Computed values

Crystal  Theory  Valence-band edge of the film above that of the substrate [eV]  Conduction-band edge of the film above that of the substrate [eV]
ZnS(100) [F-43m]/CdCN₂(01-12) [R-3m] junction  r2SCAN+rVV10 with HSE06 band edges  0.265  0.0715
HgI₂(001) [P4₂/nmc]/RbCaF₃(100) [Pm-3m] junction  r2SCAN+rVV10 with HSE06 band edges  2.65  -4.29